| crystal | space group | system | theory | remark | isotropic ¹⁷O hyperfine constant A_iso [MHz] | anisotropic ¹⁷O hyperfine coupling constant b (A∥ = a + 2b) [MHz] |
|---|---|---|---|---|---|---|
| monoclinic ZrO2 | P21/c | La on Zr's site next to Ti on Zr's site, charge 0, spin 1/2, about C1 symmetry, nucleus: O with 1 Ti at 1.89 Å, 1 Zr at 2.14 Å, 1 O at 2.16 Å and 1 La at 2.50 Å, 2.16 Å from the atom with the most spin | r²SCAN on HSE06 geometries | a lower, rearranged state exists; in a test radical the isotropic part was over 25% off the all-electron value | -67.0 | -52.5 |